Simulation summary

With DFT-r2SCAN, we obtain for ordered Cd0.8Zn0.2S [Imm2, No. 44] an enthalpy of formation of -0.82 eV per atom.